First-principles data

[band alignment (HSE06, as a correction to r2SCAN)] (001) tetragonal LaMg2TaO6 surface (P4_2/n), against: GaAs (remark: about 1.2 eV more on a face of like energy): limiting barrier from GaAs by HSE06 at the most stable face = 0.80 eV